DFT results

SiMe3Cl adsorbed on TiN(111), with a full layer of F in the places of the next N, non-dissociative adsorption, θ = 1.08 nm⁻² by r2SCAN+rVV10 (remark: an idealized termination; at best metastable, as a reacted form is lower in r2SCAN+rVV10) => E_def(surface) 0.01 eV, adsorbate distortion energy 0.00 eV, adsorbate-surface interaction energy relative to the deformed fragments -0.36 eV, dispersion component of the adsorption energy from the nonlocal correlation functional -0.30 eV
amorphous In-Ga-Zn oxide (In:Ga:Zn = 1:1:2), O atom (bonded to 2 Ga and 1 Zn; 3.90 Å from the defect) at an O vacancy holding one H (charge -1; as H on metal; the missing O was bonded to 1 In, 1 Ga and 2 Zn; nearest metals In at 1.6 Å, Ga at 1.6 Å, Zn at 2.5 Å, Ga at 2.9 Å and Zn at 2.9 Å) by r2SCAN (remark: such values missed their lab check; a learned potential made the glass; metals trap two of the electrons, and in HSE06 such forms are almost never as stable as charge +1) => ¹⁷O quadrupole coupling constant (C_Q) 5.33 MHz, asymmetry parameter of the nuclear quadrupole interaction 0.22
a-Ga-Zn-O (cation ratio Ga:Zn = 2:1), Zn atom (bonded to 4 O; 2.47 Å from the defect) at an O vacancy holding one H (charge -1; as H on metal; the missing O was bonded to 3 Ga; nearest metals Ga at 1.7 Å, Ga at 1.8 Å, Ga at 2.2 Å, Zn at 2.9 Å and Ga at 3.1 Å) by r2SCAN (remark: such values missed their lab check; a learned potential made the glass; metals trap two of the electrons) => C_Q (e²qQ/h) of ⁶⁷Zn 28.3 MHz, asymmetry parameter of the nuclear quadrupole interaction 0.80
a-In-Ga-O (cation ratio In:Ga = 1:5), Ga atom (bonded to 4 O at 1.80 to 1.87 Å), undefected host, quenched structure no. 3 by HSE06 on r2SCAN geometries (remark: such values missed their lab check; a learned potential made the glass) => ⁷¹Ga NMR quadrupolar coupling parameter C_Q -24.0 MHz
bond-breaking step SiCl₃OH* → SiCl₃* + OH* on the Mo/Si-terminated (110) slab of tetragonal MoSi₂ by harmonic transition-state theory on rev-vdW-DF2 (remark: this method missed its lab check on barriers) => log10(k1/s⁻¹), forward step, T = 200 °C 2.1, log10(k1/s⁻¹), forward step, T = 300 °C 3.9, log10(k1/s⁻¹), forward step, T = 400 °C 5.2, lg(k_rev/s⁻¹) at 300 °C, site-normalised, unit coverages 6.0, log10 of the reactive sticking coefficient at 300 °C 0.0
zero-bias junction of w-Al₀.₈₆B₀.₁₄N(0001) with N-terminated NbN(111) on both sides, monodomain film with 8 cation planes, chemically ordered with the minority cation in zigzag chains, lattice mismatch taken up by straining the rocksalt NbN by r2SCAN+rVV10 (remark: not checked against measurements; an electrode reconstructed; an interface reacted) => mid-film out-of-plane polarization as a fraction of the bulk value 98 %
Rh (space group Fm-3m), free-standing 3.95 nm thick (111) film, 18 atomic layers by r2SCAN (remark: this method missed its lab check on elements' work functions; magnetic here, unlike the bulk, perhaps spuriously) => WF 5.13 eV
pristine Cu(111), one impact of a neutral 25 eV Xe atom, normal incidence, impact parameters 0.71 and 1.90 Å to two top-layer Cu atoms, slab at 0 K, depth measured from the topmost host atom, positive inward by r2SCAN molecular dynamics (remark: one trajectory, not a mean) => shortest projectile–atom distance in the 60 fs snapshot 1.96 Å, shortest projectile–atom distance in the 100.9 fs snapshot 2.46 Å, shortest projectile–atom distance in the 230.2 fs snapshot 2.89 Å, shortest projectile–atom distance in the 334.4 fs snapshot 2.78 Å, shortest projectile–atom distance in the 391.3 fs snapshot 3.12 Å, shortest projectile–atom distance in the 478.9 fs snapshot 4.45 Å
(0001)-oriented GaN with OH (θ = 0.75) and H₂O (θ = 0.25) preadsorbed on separate top Ga atoms, plus HCl adsorbed at an areal density of 7.6 × 10¹⁴ cm⁻², cell area 1.05 nm² by HSE06//r2SCAN+rVV10 (remark: a rebuilt layer, which a real surface needn't reach; the polar slab has an unscreened field; the starting surface has a lower form) => change in the vacuum level from the unmodified surface, with potentials aligned deep in the slab 1.33 eV
lone rhenium atom on a free-standing one-layer 1H-MoSe₂ membrane with a small pore of two neighbouring missing Se columns, as adsorbed by r2SCAN+rVV10 (remark: this method missed its lab check) => normal distance to the central plane of the 2D layer 1.22 Å
amorphous Ga2O3, Ga atom (bonded to 4 O; 3.41 Å from the defect) at an O vacancy holding two H (charge 0; as two H on metals; the missing O was bonded to 3 Ga; nearest metals Ga at 1.9 Å, Ga at 2.2 Å, Ga at 2.6 Å, Ga at 2.7 Å and Ga at 2.9 Å) by r2SCAN (remark: not checked against measurements; a learned potential made the glass; with the core hole its sign may differ) => initial-state Ga 1s core-level binding energy shift relative to the Ga average in the defect-free film 0.08 eV, initial-state chemical shift of the Ga 1s XPS binding energy from the same atom's defect-free value -0.04 eV
3C-carborundum, Au(Si), 3C polytype, charge +2, spin 1/2, about C3v symmetry, nucleus: C with 3 Si at 1.88 to 1.91 Å and 1 Au at 2.09 Å, 3.45 Å from the atom with the most spin, mean of 3 alike by r2SCAN on HSE06 geometries (remark: in a test radical the isotropic part was over 25% off the all-electron value) => ¹³C Fermi contact term a 8.57 MHz, axial component b of the carbon-13 hyperfine tensor (A∥ = a + 2b) 7.54 MHz
monoclinic HfO₂(010) sandwiched between W(110) electrodes, added Si atom (bonded to 4 O at 1.70 to 1.94 Å; 2.8 Å into the monoclinic HfO2(010) from the electrode's outer plane) at Si on Hf's site (2.8 Å into the monoclinic HfO2(010) from the electrode's outer plane) in a stack by PBEsol ΔSCF on r2SCAN geometries (remark: atoms' shifts narrowly missed their lab check; one small model of the interface; includes a wider rearrangement of the stack; atoms move off their sites; the oxide's binding energies are probably too high) => Si 2p core-electron binding energy (CEBE) from the Fermi level, with one-line calibration to experiment 102.00 eV
HfF₄(100) facet, reaction Hf(OH)3* + F* + H2O(g) → Hf(OH)4* + HF(g) at a top Hf atom (originally bonded to 6 F), cell area 1.52 nm² by RPBE//r2SCAN+rVV10 (remark: not checked against measurements) => reaction energy ΔE for taking up the ligand 0.55 eV
α-cristobalite SiO₂(101) with 4.9 single Si-OH groups per nm², reaction O-SiHCl2* + H2O → O-SiHCl(OH)* + HCl (co-reactant's ligand exchange; following O-H* + SiHCl3 → O-SiHCl2* + HCl; the grafted Si is bonded to one O of the surface), surface supercell of 1.63 nm² by transition-state theory on rev-vdW-DF2//r2SCAN+rVV10 (remark: r2SCAN+rVV10 missed its lab check on barriers) => common logarithm of the barrier-crossing frequency per free site, in s⁻¹, from the gas at 1 Torr and 100 °C 2.1, common logarithm of the barrier-crossing frequency per free site, in s⁻¹, from the gas at 1 Torr and 200 °C 2.0, common logarithm of the barrier-crossing frequency per free site, in s⁻¹, from the gas at 1 Torr and 300 °C 2.0, common logarithm of the barrier-crossing frequency per free site, in s⁻¹, from the gas at 1 Torr and 400 °C 2.0, log10 k (s⁻¹) for barrier crossing from the adsorbed state, 100 °C 5.5, log10 k (s⁻¹) for barrier crossing from the adsorbed state, 200 °C 6.9
a-In₂O₃, O atom (bonded to 4 In; 3.12 Å from the defect) at an O vacancy (charge +2; the missing O was bonded to 3 In; nearest metals In at 2.3 Å, In at 2.3 Å, In at 2.6 Å, In at 3.0 Å and In at 3.5 Å) by LAK on r2SCAN geometries (remark: such values missed their lab check; a learned potential made the glass; includes a lasting rearrangement of the glass) => ¹⁷O quadrupole coupling constant (C_Q) 3.25 MHz
H₂PO₄⁻-promoted Si–O bond hydrolysis of the SiO₂ cluster model Si(OSiH₃)₃-OH in water, 3 additional explicit H₂O, etchant at 1 mol L⁻¹, associative reaction path by ωB97M-V/C-PCM//B3LYP-D4 (remark: this method missed its lab check; the change with temperature is unreliable) => base-10 logarithm of the per-bond Eyring rate in s⁻¹ at 80 °C and an etchant concentration of 1 mol L⁻¹ 3.3, base-10 logarithm of the per-bond Eyring rate in s⁻¹ at 160 °C and an etchant concentration of 1 mol L⁻¹ 3.0
a-Ga-Zn-O (cation ratio Ga:Zn = 1:5), O atom (bonded to 1 Ga and 2 Zn; 3.21 Å from the defect) at interstitial H (charge -1; as a hydroxyl; nearest metals Ga at 2.2 Å, Ga at 2.5 Å, Zn at 2.6 Å, Zn at 2.6 Å and Zn at 2.9 Å) by LAK on r2SCAN geometries (remark: such values missed their lab check; a learned potential made the glass; it may ionize in a larger cell; metals trap two of the electrons, and in HSE06 such forms are almost never as stable as charge +1) => ¹⁷O quadrupole coupling constant (C_Q) 3.14 MHz
gold dialuminide (space group Fm3̄m), freestanding 0.5 nm thick membrane with (100) surface orientation, made, 3-layer slab, Al-terminated on both sides by RPBE on rescaled r2SCAN geometries (remark: not checked against measurements) => energy per atom relative to the bulk crystal at 0 K (excess atoms referenced to Al metal) 0.605 eV/atom, 0 K surface excess energy per nominal area with a metallic Al reservoir for off-stoichiometric atoms 1.30 J/m^2
loss of one H atom from adsorbed CH₂C(O)CHC(CH₂)O to the Ir(100) surface, leaving CH₂C(O)CHC(CH)O* and H* by RPBE//rev-vdW-DF2 (remark: not checked against measurements) => reaction energy with each species adsorbed separately -0.08 eV
niobium disilicide (space group P6₂22), freestanding 1.2 nm thick membrane with (101̄0) surface orientation, made, [12̄10] transport at 300 K, 17-atomic-layer slab with two Si-terminated surfaces, each cleaved 0.66 Å above the underlying Si layer by PBEsol + non-self-consistent spin-orbit coupling on rescaled r2SCAN geometries (remark: not checked against measurements) => ballistic conductance per unit width at E − EF = -0.2 eV 3.35 G₀/nm, ballistic conductance per unit width at E − EF = -0.1 eV 3.64 G₀/nm, ballistic conductance per unit width at E − EF = +0.1 eV 4.03 G₀/nm, ballistic conductance per unit width at E − EF = +0.2 eV 3.88 G₀/nm
the product complex of the gas-phase protolysis Pt(CH3O)F5 + CH3OH → Pt(CH3O)2F4 + HF, triplet by PW6B95-D3(BJ)//ωB97X-D3(BJ) (remark: not checked against measurements; a species has a lower, rearranged form; strong spin-orbit coupling is left out) => H(298 K) − ΣH(free reactants, 298 K) -152.0 kJ mol⁻¹
vanadium(III) nitride (space group P6̄m2), Mgᵢ migration by RPBE on r2SCAN geometries (remark: not checked against measurements) => energy barrier for migration parallel to [001] 1.34 eV, migration energy for three-dimensional diffusion 1.43 eV, dissolution energy of Mg at the rate-limiting saddle point (reference: bulk magnesium) 11.35 eV
ZB indium monophosphide, N(P)-V(P), charge 0, spin 1/2, about C1 symmetry, nucleus: In with 3 P at 2.58 to 2.66 Å and 1 In at 3.24 Å, 4.24 Å from the atom with the most spin by r2SCAN on HSE06 geometries (remark: this charge is never the stable one; the isotropic part lacks core polarization; in a test radical the isotropic part was over 25% off the all-electron value) => isotropic hyperfine coupling constant a_iso for ¹¹⁵In 858 MHz, anisotropic ¹¹⁵In hyperfine interaction constant b (A∥ = a + 2b) 22.9 MHz